With DD-RSH-CAM, we obtain for a strontium atom occupying a magnesium lattice site in cubic ordered Mg₀.₂₅Zn₀.₇₅Se (P4̄3m) (ordered alloy) (remark: a further charge may be stable) a highest stable charge of 2 e and a lowest stable charge of 0.00 e.